Calculated properties

[PBE0-D3(BJ) on r2SCAN+rVV10 geometries] Si₃N₄ in the amorphous state, one Kr atom, diffusion bottleneck of a single cell, in an Si7N7 ring, centered 1.59 Å from the closest atom of the guest-free glass, closest contact d(Kr–N) = 2.48 Å (remark: not checked against measurements; a learned potential made the glass; bonds of the glass change): activation energy for permeation, from the gas phase to the top of the easiest path through the glass = 9.25 eV, migration energy Em (deepest site to the peak of the lowest-barrier path across the glass) = 7.64 eV
[DD-PBE0] an O vacancy holding two H in amorphous In-Ga-Zn oxide (In:Ga:Zn = 5:1:3) (remark: a learned potential made the glass; not checked against measurements): site-to-site variation (standard deviation) of the lowest single-step migration energy, H moving among metals at charge 0 = 0.61 eV
[DFT-LDA] wurtzite AlN with Lu on 41.7% of the cation sites, stress-free, one quasi-random Al28Lu20N48 cell, single domain (remark: the same calculation in r2SCAN+rVV10 missed its lab check): piezoelectric charge coefficient (d33) = 31.1 pm/V, piezoelectric charge coefficient (d31) = -12.2 pm/V, piezoelectric charge coefficient (d15) = -3.5 pm/V, d33,f with in-plane substrate clamping, along c = 13.33 pm/V
[RPBE//rev-vdW-DF2] reaction BC* → B* + C* on Si-terminated IrSi(011) (axes b < a < c) (remark: not checked against measurements; the surface itself rearranges): ΔE of reaction with adsorbates at infinite separation = 0.76 eV
[r2SCAN meta-GGA] InGaZnO₄ in the amorphous state, Zn atom (bonded to 4 O; 3.30 Å from the defect) at an O vacancy (charge 0; the missing O was bonded to 1 In, 1 Ga and 2 Zn; nearest metals Ga at 1.5 Å, Zn at 1.7 Å, In at 2.3 Å, Zn at 2.6 Å and Zn at 3.3 Å) (remark: not checked against measurements; a learned potential made the glass; with the core hole its sign may differ): initial-state Zn 1s core-level binding energy shift relative to the Zn average in the defect-free film = 0.14 eV, initial-state ΔBE(Zn 1s) vs. the same atom without the defect = -0.08 eV
[optB88-vdW//rev-vdW-DF2] MoO₂F* → MoO₂* + F* on Mo(110) precovered with 7.1 C/nm², lateral cell area: 1.12 nm² (remark: the same calculation in rev-vdW-DF2 missed its lab check on clean surfaces' barriers; the surface itself rearranges; the layer rearranges into a higher form than its reference, and a lower one may exist; the layer has a lower arrangement that the search missed; the barrier may be too high, as the path starts above the reactants' lowest state; the search may have missed a lower arrangement of the layer; may include a further rebuilding of the surface; DFT didn't follow the whole path): activation energy of the reverse reaction from the separately adsorbed products = 1.64 eV
[B2GP-PLYP-D3(BJ)//ωB97X-D3(BJ)] gas-phase dissociative ionization e⁻ + SiH3(StBu) → SiH2(StBu) + H⁺ + 2 e⁻ (remark: not checked against measurements): thermodynamic threshold energy at 0 K = 17.26 eV
[HSE06-D3(BJ)//r2SCAN+rVV10] 2×1-reconstructed Si₀.₅Ge₀.₅(100) surface, one F per dimer atom, etch step (*Ge)2GeF2 → the surface without it + GeF2(g) (GeF2 leaving; once the site has reacted with 1 F2), A = 1.22 nm² per surface cell (remark: not checked against measurements; one random arrangement of the alloy): E_rxn to the adsorbed product state = 1.41 eV
[ωB97M-V//ωB97X-D3(BJ)] gaseous Ru(C4H6)(CO)⁻, anion of: (butadiene)(carbonyl)ruthenium: multiplicity of the most stable spin state = 2
[r2SCAN meta-GGA] silicon-doped Hf₀.₅Zr₀.₅O₂ in the polar Pca2_1 phase, Si on 6.25% of cation sites, (111) film, 0% biaxial strain, Hf₁₅Zr₁₅Si₂O₆₄ SQS cell, homogeneous polarization switching via the tetragonal phase (remark: the same calculation in r2SCAN+rVV10 missed its lab check; the tetragonal structure is distorted; real films switch at far lower fields): Ec,int from the path's maximum slope, forward direction = 28.8 MV/cm, Ec,int from the path's maximum slope, backward direction = 9.1 MV/cm
[r2SCAN+rVV10//rev-vdW-DF2] AlCpI adsorbed on Al/Ir-terminated IrAl(110) (remark: the same calculation in rev-vdW-DF2 missed its lab check): ΔE_form (ref. Al(s), CH₄(g), HI(g), H₂(g)) = 1.81 eV
[r2SCAN+rVV10] H-terminated Ge(001)-(2×1) under −3.0% biaxial strain, reaction H* + H* → H2(g) (recombinative desorption) at the two atoms of one dimer (Ge-H and Ge-H), lateral cell area of 2.41 nm²: transition-state interatomic distance of the H–H bond made in the reaction = 1.06 Å, TS bond length of the shorter of the two Ge–H bonds that are cleaved = 1.72 Å, TS bond length of the longer of the two Ge–H bonds that are cleaved = 1.98 Å, lower bound on the magnitude of the imaginary frequency at the transition state = 1209 cm-1